{"formula": "(100)-oriented CsCl-type HoAu surface", "case": "Ho termination above Au", "xc": "r2SCAN", "work function Φ [eV]": 3.47}